DFT results

## CaBa (Fd-3m), in the unit cell of BaSr
r²SCAN results
remark: doubtful
mean Fermi velocity: 2.409 10⁵ m/s

## LaYGa2Al2 (P-3m1)
PBEsol results
remark: without LO-TO splitting
highest zone-center phonon: 349 cm⁻¹

## HfSnO4 (P-421m)
HSE06 results
calculated smallest direct gap: 4.415 eV

## IrSbS (Pca21)
DD-r2SCANH results
calculated band gap: 1.65 eV